DFT (r2SCAN) gives SrNiAgGe (space group P4/nmm) a plasma frequency of 4.56 eV, a rms Fermi velocity of 5.05 ×10⁵ m/s, a resistivity times mean free path of 13.0 ×10⁻¹⁶ Ω m², a lowest plasma frequency of 3.24 eV, a highest plasma frequency of 5.09 eV and a resistivity times mean free path along best axis of 10.7 ×10⁻¹⁶ Ω m².

DFT (r2SCAN) predicts that Cu4AuSi (space group Imma) has a plasma frequency of 6.82 eV, a rms Fermi velocity of 8.65 ×10⁵ m/s, a resistivity times mean free path of 9.58 ×10⁻¹⁶ Ω m², a lowest plasma frequency of 5.87 eV, a highest plasma frequency of 7.29 eV and a resistivity times mean free path along best axis of 8.54 ×10⁻¹⁶ Ω m².